Computed values

clean RuAl(110) slab, surface Ru atom (bonded to 6 Al and 4 Ru, and to O and C of the adsorbate; 0.1 Å above the adsorbate-free surface's top heavy atom; one of 2 alike) beside intact adsorbed CoCp(CO)2, surface coverage 1.00 nm⁻²
functional: r²SCAN on r²SCAN+rVV10 geometries
Ru Bader charge (ground state): -1.39 e
q_Bader(Ru) with the core hole (hole charge included): -1.28 e

β-Ga2O3, O interstitial neighboring an Al dopant on a Ga site, charge 0, on the Ga site with 6 O at 1.94 to 2.07 Å and the O site with 3 Ga at 1.84 to 1.94 Å, atom: O with 1 O at 1.46 Å, 1 Al at 1.84 Å and 1 Ga at 1.87 Å, bonded to the defect's own O
functional: r²SCAN ΔSCF
remark: such values missed their lab check
oxygen 1s core-electron binding energy minus its value at the same site in the defect-free lattice: 1.85 eV
O 1s XPS chemical shift vs. the mean of all oxygen sites in the defect-free crystal: 1.63 eV
initial-state contribution to the O 1s core-level shift relative to the same site in the perfect crystal: 1.58 eV
ΔEB(O 1s) due to final-state effects (vs. the same site in the pristine host): 0.27 eV

gaseous NiCl2(NH3), name: amminedichloronickel
functional: r²SCAN-D4//ωB97X-D3(BJ)
remark: not checked against measurements
vertical ionization potential: 9.35 eV
vertical electron affinity EA_v: 1.70 eV
adiabatic EA: 1.73 eV
VDE (anion): 1.92 eV

adlayer of atomic Si on Si-terminated IrSi(011) (axes b < a < c), slab area 1.57 × 10⁻¹⁴ cm² per cell
functional: optB88-vdW//rev-vdW-DF2
remark: not checked against measurements
ΔEf per adsorbate at 0.6 nm^-2 vs. SiH4(g) and H2(g), mean: -0.59 eV
ΔEf per adsorbate at 2.5 nm^-2 vs. SiH4(g) and H2(g), mean: -0.55 eV
ΔEf per adsorbate at 7.6 nm^-2 vs. SiH4(g) and H2(g), mean: -0.42 eV
ΔEf per adsorbate at 10.2 nm^-2 vs. SiH4(g) and H2(g), mean: -0.35 eV
ΔEf per adsorbate at 12.7 nm^-2 vs. SiH4(g) and H2(g), mean: -0.28 eV
ΔEf per adsorbate at 16.5 nm^-2 vs. SiH4(g) and H2(g), mean: -0.17 eV

SiMe3Cl adsorbed on bare wurtzite ZnO(10-10), coverage 0.75 per nm², reacted: split into SiC3H9 (on O) and Cl (on Zn), 1 Si-Cl bond opened
functional: ωB97M-V//r²SCAN+rVV10
remark: not checked against measurements; other products may be lower
adsorption energy of the reacted state relative to the gas-phase molecule (negative if exothermic): -2.45 eV

polar orthorhombic (Pca21) ZrO2 with Gd on 6.25% of the cation sites and Ta on 6.25% of the cation sites, stress-free, one quasi-random Zr28Gd2Ta2O64 cell, uniform polarization reversal through the tetragonal structure
functional: r²SCAN+rVV10
remark: not checked against measurements; probably an upper bound
switching barrier Eb: 35.7 meV per formula unit

N segregated to the Ir(111)/Ru(0001) coherent interface, interfacial solute density of one atom per 0.77 nm², 1:1 surface cells in coincidence at 0°, ruthenium layer strained by 0.5% and 0.5%
functional: DFT-PBEsol
remark: the same calculation in r2SCAN missed its lab check; an idealized interface, with no sites tried inside the Ru; the conductor would break within itself first
Rice-Wang embrittlement energy per solute atom, signed negative for embrittlers and positive for cohesion enhancers, solute ending up on the Ru fracture surface: -3.43 eV

InGaZnO4 in P2/m, O monovacancy neighboring a Sn dopant on a Ga site, Ga and Zn ordered in rows, charge +1, on the O site with 2 Ga at 1.88 to 2.15 Å and 2 Zn at 1.97 Å, atom: O with 1 Ga at 1.86 Å, 2 Zn at 2.01 to 2.02 Å and 1 Sn at 2.25 Å, 2.3 Å from the defect
functional: PBEsol ΔSCF on r²SCAN geometries
remark: such values missed their lab check
oxygen 1s core-electron binding energy minus its value at the same site in the defect-free lattice: 0.55 eV
O 1s XPS chemical shift vs. the mean of all oxygen sites in the defect-free crystal: 0.65 eV